Simulation summary

Compound & Symmetry & Method & Remark & Hole mass (harmonic mean over directions) [m_e] \\
\hline
Cd3 Hg1 S3 Se1 & No. 38 & DFT-LDA & doubtful: the gap is so narrow that the bands may be inverted & 0.095 \\